Simulation summary

Within r²SCAN, Na2BaSiO4 in I-42m, #121 is found to have a shear modulus G of 36 GPa and a Young modulus of 93 GPa. Within r²SCAN+rVV10, Cd2SnAs2 in P-3m1 is found to have a shear modulus G of 31 GPa and a Young modulus of 79 GPa. Within r²SCAN, RbPaN2 in R-3m, #166 is found to have a shear modulus G of 45 GPa and a Young modulus of 118 GPa. ThFe2B2 in I4/mmm was studied in r²SCAN, where its shear modulus G equals 88 GPa and its Young modulus equals 224 GPa. Within r²SCAN, CoNi2Cu in P4/mmm, #123 is found to have a shear modulus G of 83 GPa and a Young modulus of 217 GPa. Mn3Ni14Be8Si3 in P4/mmm, #123 was studied in r²SCAN, where its shear modulus G equals 93 GPa and its Young modulus equals 240 GPa. Within r²SCAN, Ti4Fe4Rh3Sn4 in P-43m, #215 is found to have a shear modulus G of 66 GPa and a Young modulus of 173 GPa. Within r²SCAN, Os3O5(OH) in Pmn21 is found to have a shear modulus G of 90 GPa and a Young modulus of 240 GPa. Within r²SCAN+U+rVV10, Fe7Si3O10(OH)8 in P1, #1 is found to have a shear modulus G of 30 GPa and a Young modulus of 80 GPa. Ag2BiIO6 in R-3, #148 was studied in r²SCAN+rVV10, where its shear modulus G equals 37 GPa and its Young modulus equals 101 GPa. Y8Ti5Tc3O28 in R-3m, #166 was studied in r²SCAN+U, where its shear modulus G equals 107 GPa and its Young modulus equals 273 GPa. Within r²SCAN, Mo3C2 in Pmn21 (no spin) is found to have a shear modulus G of 163 GPa and a Young modulus of 417 GPa. TaOs8C in Cmcm, #63 was studied in r²SCAN, where its shear modulus G equals 210 GPa and its Young modulus equals 534 GPa. half-Heusler lithium zinc phosphide was studied in r²SCAN, where its shear modulus G equals 57 GPa and its Young modulus equals 135 GPa. Within r²SCAN+rVV10, Ba2CaPb2Sn4 in C2/m, #12 is found to have a shear modulus G of 20 GPa and a Young modulus of 51 GPa. WMn2Al2Si4 in I4/mmm, #139 was studied in r²SCAN, where its shear modulus G equals 163 GPa and its Young modulus equals 382 GPa. Within r²SCAN, Sr4Nb5O15 in C2/m, #12 is found to have a shear modulus G of 102 GPa and a Young modulus of 261 GPa. Within r²SCAN, FeNiAl2 in P4/mmm is found to have a shear modulus G of 101 GPa and a Young modulus of 245 GPa. Within r²SCAN, Mo4Fe3Si5 in Amm2 (no spin) is found to have a shear modulus G of 144 GPa and a Young modulus of 367 GPa. Within r²SCAN, Ti7FeC6N2 in Fm-3m is found to have a shear modulus G of 203 GPa and a Young modulus of 487 GPa. Ti4BN2 in Cmcm, #63 was studied in r²SCAN, where its shear modulus G equals 147.3 GPa and its Young modulus equals 365 GPa. Within r²SCAN+rVV10, gallium(III) antimonide in R-3m, #166 is found to have a shear modulus G of 33 GPa and a Young modulus of 81 GPa. Experiment gives GaSb (F-43m) a shear modulus of 34 GPa (polycrystal, 298 K). Experiment gives GaSb (sphalerite, F-43m) a Young's modulus of 76 GPa. Sn4O(PO4)2 in I-42m was studied in r²SCAN+rVV10, where its shear modulus G equals 9 GPa and its Young modulus equals 24 GPa. CdI2Cl3 in P-1 was studied in r²SCAN+rVV10, where its shear modulus G equals 6 GPa and its Young modulus equals 15 GPa. NiPd6Hg5 in P4/mmm was studied in r²SCAN, where its shear modulus G equals 37 GPa and its Young modulus equals 101 GPa. Within r²SCAN, NbMn2AlC2 in P63/mmc, #194 is found to have a shear modulus G of 118 GPa and a Young modulus of 291 GPa. Ba4Mn2TaSbO11F in Cmc21, #36 was studied in r²SCAN, where its shear modulus G equals 56 GPa and its Young modulus equals 145 GPa. Within r²SCAN+rVV10, Ba2TeF2 in I4/mmm, #139 is found to have a shear modulus G of 23 GPa and a Young modulus of 58 GPa. K2TiTaS4 in P63/mmc, #194 was studied in r²SCAN, where its shear modulus G equals 45 GPa and its Young modulus equals 111 GPa. Within r²SCAN, W2Co3Si in P63/mmc is found to have a shear modulus G of 174 GPa and a Young modulus of 441 GPa. NaNiCoVO6 in C2, #5 was studied in r²SCAN+U, where its shear modulus G equals 36 GPa and its Young modulus equals 92 GPa. Within r²SCAN, CuNiMoO5 in C2/c, #15 is found to have a shear modulus G of 40 GPa and a Young modulus of 104 GPa.